DFT results

At the LAK ΔSCF on r2SCAN geometries level, a Zn atom (neighbours O at 1.89, 1.91 and 2.20 Å; H at 1.65 Å; nearest metal Ga at 2.96 Å; 1.65 Å from the defect) at an O vacancy holding one H (charge +1; as H on metal; the missing O was bonded to 1 In, 1 Ga and 2 Zn; nearest metals Zn at 1.7 Å, Zn at 1.9 Å, Ga at 2.2 Å, In at 2.5 Å and Zn at 3.1 Å) in low-density a-InGaZnO4 (ρ = 4.75 g/cm³) (remark: not checked against measurements; a learned potential made the glass; without the cell's charged background, about 0.2 eV higher per unit of positive charge) shows a ΔBE(Zn 2p) relative to the Zn mean in the defect-free film of 0.38 eV.